[r2SCAN+SOC] AgPtO2 (P2/m): r2SCAN gap with the coupling = 0.65 eV
[r2SCAN+SOC] CdAg2SiTe4 (I-42m, tetragonal): r2SCAN gap with the coupling = 0.49 eV
[r2SCAN+SOC] InPSe2S2 (C2, monoclinic): r2SCAN gap with the coupling = 2.12 eV
[r2SCAN+SOC] ordered CaTe0.5S0.5 (R-3m, rhombohedral): r2SCAN gap with the coupling = 1.47 eV